formula, symmetry, theory, remark, largest atomic spin magnetic moment [Bohr magnetons]
monoclinic Ni2NbPO7, Cm, r2SCAN+rVV10, not the ground state, 1.699